Computed values

La₃B₂N₅ (space group #14)
functional: r²SCAN+SOC
hole-band spin splitting: 0.00 meV
coefficient α of the SOC-induced valence-band spin splitting: 0.00 eV Å
conduction-band spin splitting Δc: 0.00 meV
linear spin-splitting coefficient of the conduction band: 0.00 eV Å

RbKAuI (space group #160)
functional: r²SCAN+SOC
hole-band spin splitting: 12 meV
conduction-band spin splitting Δc: 18 meV
linear spin-splitting coefficient of the conduction band: 0.24 eV Å

C₁₆H₁₃CuIN₂P (space group #2)
functional: r²SCAN+SOC
hole-band spin splitting: 0.00 meV
coefficient α of the SOC-induced valence-band spin splitting: 0.00 eV Å
conduction-band spin splitting Δc: 0.00 meV
linear spin-splitting coefficient of the conduction band: 0.00 eV Å

C₁₃H₁₂BrF₃O₂ (space group #4)
functional: r²SCAN+SOC
hole-band spin splitting: 6 meV
conduction-band spin splitting Δc: 0.00 meV

Mg₂AtBr₃ (space group #164)
functional: r²SCAN+SOC
hole-band spin splitting: 0.00 meV
coefficient α of the SOC-induced valence-band spin splitting: 0.00 eV Å
conduction-band spin splitting Δc: 0.00 meV
linear spin-splitting coefficient of the conduction band: 0.00 eV Å

NaSrAs (space group Pnma)
functional: r²SCAN+SOC
hole-band spin splitting: 0.00 meV
coefficient α of the SOC-induced valence-band spin splitting: 0.00 eV Å
conduction-band spin splitting Δc: 0.00 meV
linear spin-splitting coefficient of the conduction band: 0.00 eV Å

C7H9N3O4 (space group P-1)
functional: r²SCAN+SOC
hole-band spin splitting: 0.00 meV
coefficient α of the SOC-induced valence-band spin splitting: 0.00 eV Å
conduction-band spin splitting Δc: 0.00 meV
linear spin-splitting coefficient of the conduction band: 0.00 eV Å

α′-calcium tetrahydroborate
functional: r²SCAN+SOC
hole-band spin splitting: 0.00 meV
conduction-band spin splitting Δc: 0.00 meV

Rb₃Au₃Bi₂ (space group #166)
functional: r²SCAN+SOC
hole-band spin splitting: 0.00 meV
coefficient α of the SOC-induced valence-band spin splitting: 0.00 eV Å
conduction-band spin splitting Δc: 0.00 meV
linear spin-splitting coefficient of the conduction band: 0.00 eV Å

Hf2ON2 (space group P2/c)
functional: r²SCAN+SOC
hole-band spin splitting: 0.00 meV
coefficient α of the SOC-induced valence-band spin splitting: 0.00 eV Å
conduction-band spin splitting Δc: 0.00 meV
linear spin-splitting coefficient of the conduction band: 0.00 eV Å

Cs₂Ag₂PbF₆ (space group #12)
functional: r²SCAN+SOC
hole-band spin splitting: 0.00 meV
coefficient α of the SOC-induced valence-band spin splitting: 0.00 eV Å
conduction-band spin splitting Δc: 0.00 meV
linear spin-splitting coefficient of the conduction band: 0.00 eV Å

Fr₂ThBr₆ (space group #225)
functional: r²SCAN+SOC
hole-band spin splitting: 0.00 meV
coefficient α of the SOC-induced valence-band spin splitting: 0.00 eV Å
conduction-band spin splitting Δc: 0.00 meV
linear spin-splitting coefficient of the conduction band: 0.00 eV Å